Q: What does DFT-r2SCAN give for Hg4CdSe2Te3 (Imm2) (+1% biaxial strain in the (010) plane)?
A: The lowest zone-centre optic mode frequency (negative when imaginary) is 13.64 1/cm.

Task: estimate the DFT-r2SCAN result for B2PSb (R3m) (ε_biax = +3% in the (0001) plane).
Answer: lowest zone-centre optic mode frequency (negative when imaginary) 155.4 1/cm, average κL at 300 K 89.69 W/(m·K), phonon thermal conductivity κph in the plane normal to c at 300 K 88.34 W/(m·K), c-axis phonon thermal conductivity κph at T = 300 K 92.39 W/(m·K) and average lattice thermal conductivity of the isotopically pure crystal at 300 K 97.95 W/(m·K)